- Sn2GeSi (I-42d): r2SCAN+rVV10+SOC computed bandgap 0.30 eV
- Sr2ZrO4 (Pbam), (010) surface plane, 10.2 Å thick layer: DFT-HSE06 computed bandgap 4.21 eV
- Hf2Ga5 (P4/mbm), (100) surface, 4.7 Å film: DFT-PBEsol computed bandgap 0.00 eV
- SnHgS2 (P-1), (110) surface plane, 9.2 Å thick layer: HSEsol computed bandgap 0.00 eV
- Cd2TeSe (P3m1): DFT-PBEsol computed bandgap 0.15 eV
- HfW3C4 (C2/m): DFT-HSE06 computed bandgap 0.00 eV
- V3W (Fm-3m), (110) surface plane, 6.4 Å thick layer: r2SCAN+SOC computed bandgap 0.00 eV
- MgHf2C (R-3m): r2SCAN+SOC computed bandgap 0.00 eV